DFT results

* cubic SrTiO3, Co substituting for Sr: DFT (r2SCAN) minimum Co–O interatomic distance in charge state +3 1.77 Å, displacement of Co from the lattice site in charge state +3 1.18 Å, minimum Co–O interatomic distance in charge state 0 2.05 Å, displacement of Co from the lattice site in charge state 0 0.97 Å, minimum Co–O interatomic distance in charge state -1 2.06 Å, displacement of Co from the lattice site in charge state -1 1.05 Å
* B-Ta2O5, Co interstitial defect: DFT (r2SCAN) (remark: this charge state isn't settled) minimum Co–O interatomic distance in charge state +5 1.78 Å, minimum Co–O interatomic distance in charge state +4 1.81 Å, minimum Co–O interatomic distance in charge state +3 1.88 Å, minimum Co–O interatomic distance in charge state +2 1.97 Å, minimum Co–O interatomic distance in charge state +1 1.99 Å, minimum Co–O interatomic distance in charge state -1 1.81 Å